According to PBEsol, lithium triniobate (space group Cm, #8) (at 8 GPa) has a static dielectric constant κ of 23.6. Measurements on LiNb3O8 (P21/c) at ambient pressure find a static permittivity of 34 (ceramic, at microwave frequency). According to PBEsol, MgB$_2$SiO$_6$ (space group R$\bar{3}$, #148) has a static dielectric constant κ of 8.2. At the PBEsol level, 8H-carborundum (-1.5% uniaxial strain along [1-100]) shows a static dielectric constant κ of 10.5. In the lab, unstrained SiC (6H, P63mc) shows a static permittivity of 9.7 (298 K). At the PBEsol level, BiRbSe$_2$ (space group R$\bar{3}$m, #166) shows a static dielectric constant κ of 29.9.